Computed values

Crystal & Case & Theory & Remark & Result \\
\hline
the aqueous cleavage of the B-O bond of B(OH)2-OSi(OH)3 (a cluster model of borosilicate glass) by water (helped by acetic acid) & 3 further explicit waters, etchant at 1 mol/L, associative path & PBE0-D3(BJ)/SMD//B3LYP-D4 & this method missed its lab check & ΔG of the reactant complex vs. separated reactants (25 °C) 3.3 kJ mol⁻¹; first transition-state free energy referenced to the reactants at infinite separation (boron–oxygen bond formation, 25 °C) 41.4 kJ mol⁻¹; ΔG of the first intermediate (adduct) vs. separated reactants at 25 °C 23.5 kJ mol⁻¹; relative Gibbs energy of the adduct INT2 (25 °C, separated reactants as zero) 41.5 kJ mol⁻¹; ΔG(separated reactants → B-O cleavage TS3) at 25 °C 43.6 kJ mol⁻¹; free energy of the product complex with respect to the isolated reactants at 25 °C 6.8 kJ mol⁻¹ \\
bare NiSi(010), in the setting Pnma, whose b is the shortest axis & Cl atom (bonded to Mo, and to Ni of the surface) of intact adsorbed MoO2Cl2, coverage 0.89 per nm² & r2SCAN ΔSCF on r2SCAN+rVV10 geometries & not checked against measurements; the thin slab distorts; the surface is metastable, as it has a lower form & Cl 2p3/2 XPS chemical shift referenced to Cl bonded to Mo in the free MoO2Cl2 molecule after addition of the adsorbate-free surface's work function -3.23 eV; initial-state Cl 2p3/2 chemical shift referenced to Mo-bonded Cl in the free MoO2Cl2 molecule, after adding the surface's pre-adsorption work function -0.64 eV; final-state term of ΔBE(Cl 2p3/2) vs. Cl bonded to Mo in gas-phase MoO2Cl2, after adding the work function Φ of the adsorbate-free surface -2.59 eV \\
neutral loss of SH on electron ionization of gaseous PH2(SH) (products: PH2⁺ + SH + 2 e⁻) & - & r2SCAN-D4//ωB97X-D3(BJ) & not checked against measurements & 0 K thermochemical threshold energy 12.85 eV \\
Si & Pt_Si–Sn_Si complex, net magnetization 1 μB (q = +1), 0 μB (q = 0) & HISS & the spin is unsure; such values missed their lab check & vertical photoluminescence energy for electron capture at charge +1 0.78 eV; vertical optical transition energy for electron ionization at q = 0 1.12 eV; photon energy of vertical emission on hole capture at charge 0, if radiative 0.30 eV; vertical absorption energy for exciting a valence band electron to the defect at charge +1 0.64 eV \\